compound  symmetry  system  theory  remark  result  measured
TiNbRu2  P4/mmm  -  DFT (PBEsol)  -  density ρ 9.654 g/cm^3; nearest-neighbor distance averaged over all atoms 2.652 angstrom; unit-cell parameter a 3.057 angstrom; lattice constant c 6.311 angstrom; mean interatomic distance between niobium and its 14 nearest neighbouring atoms 2.882 angstrom  -
Sb  P6/mmm  -  DFT (r2SCAN)  -  density ρ 7.046 g/cm^3; nearest-neighbor distance averaged over all atoms 3.079 angstrom; unit-cell parameter a 3.281 angstrom; lattice constant c 3.079 angstrom; mean interatomic distance between antimony and its 8 nearest neighbouring atoms 3.230 angstrom  Sb (grey, R-3m): density = 6.69 g/cm³
HfZrCN  P3m1  1 + 1 superlattice  DFT (PBE)  -  density ρ 9.883 g/cm^3; nearest-neighbor distance averaged over all atoms 2.305 angstrom; unit-cell parameter a 3.219 angstrom; lattice constant c 5.539 angstrom; mean interatomic distance between nitrogen and its 6 nearest neighbouring atoms 2.332 angstrom; mean interatomic distance between carbon and its 6 nearest neighbouring atoms 2.303 angstrom  -
Mg2TeSe  P4/nmm  4 + 4 superlattice  DFT (PBE)  -  density ρ 4.435 g/cm^3; nearest-neighbor distance averaged over all atoms 2.762 angstrom; unit-cell parameter a 4.084 angstrom; lattice constant c 22.92 angstrom; mean interatomic distance between selenium and its 6 nearest neighbouring atoms 2.822 angstrom; mean interatomic distance between tellurium and its 6 nearest neighbouring atoms 2.941 angstrom  -
Na4SiGeO6  Cm  1 + 1 superlattice  DFT-LDA  -  density ρ 3.130 g/cm^3; nearest-neighbor distance averaged over all atoms 1.860 angstrom; unit-cell parameter a 6.072 angstrom; lattice parameter b 10.57 angstrom; lattice constant c 4.771 angstrom; cell angle beta (conventional cell) 90.10 deg  -
Hf3Zr3C2N2  R-3  2 + 2 superlattice  DFT (PBEsol)  -  density ρ 10.02 g/cm^3; nearest-neighbor distance averaged over all atoms 2.253 angstrom; unit-cell parameter a 5.610 angstrom; lattice constant c 31.40 angstrom; mean interatomic distance between zirconium and its 4 nearest neighbouring atoms 2.285 angstrom; mean interatomic distance between hafnium and its 4 nearest neighbouring atoms 2.263 angstrom  -
SbAsFeGaO6  R3  2 + 2 superlattice  DFT (PBE)  not the ground state  density ρ 5.125 g/cm^3; nearest-neighbor distance averaged over all atoms 1.891 angstrom; unit-cell parameter a 5.624 angstrom; lattice constant c 29.69 angstrom; mean interatomic distance between antimony and its 3 nearest neighbouring atoms 2.028 angstrom; mean interatomic distance between arsenic and its 3 nearest neighbouring atoms 1.849 angstrom  -
ZrTiWN3  P3m1  -  DFT (PBEsol)  -  density ρ 9.814 g/cm^3; nearest-neighbor distance averaged over all atoms 2.149 angstrom; unit-cell parameter a 3.064 angstrom; lattice constant c 7.596 angstrom; mean interatomic distance between tungsten and its 6 nearest neighbouring atoms 2.155 angstrom  -
TiMoSe2S2  P3m1  4 + 4 superlattice  PBE+D3(BJ)  -  density ρ 5.336 g/cm^3; nearest-neighbor distance averaged over all atoms 2.475 angstrom; unit-cell parameter a 3.282 angstrom; lattice constant c 24.40 angstrom; mean interatomic distance between sulfur and its 3 nearest neighbouring atoms 2.426 angstrom; mean interatomic distance between selenium and its 3 nearest neighbouring atoms 2.524 angstrom  -
InGaAl2N4  Pm  1 + 1 superlattice  DFT (PBE)  -  density ρ 5.032 g/cm^3; nearest-neighbor distance averaged over all atoms 1.936 angstrom; unit-cell parameter a 5.266 angstrom; lattice parameter b 3.246 angstrom; lattice constant c 5.687 angstrom; cell angle beta (conventional cell) 90.18 deg  -
ScInAlGaO6  R3  2 + 2 superlattice  DFT (PBE)  -  density ρ 5.421 g/cm^3; nearest-neighbor distance averaged over all atoms 1.965 angstrom; unit-cell parameter a 5.218 angstrom; lattice constant c 27.47 angstrom; mean interatomic distance between indium and its 6 nearest neighbouring atoms 2.201 angstrom; mean interatomic distance between scandium and its 6 nearest neighbouring atoms 2.145 angstrom  -
MgCdSi2As2P2  P-4  2 + 2 superlattice  DFT (r2SCAN)  -  density ρ 3.767 g/cm^3; nearest-neighbor distance averaged over all atoms 2.370 angstrom; unit-cell parameter a 5.807 angstrom; lattice constant c 10.58 angstrom; mean interatomic distance between arsenic and its 4 nearest neighbouring atoms 2.483 angstrom; mean interatomic distance between phosphorus and its 4 nearest neighbouring atoms 2.419 angstrom  -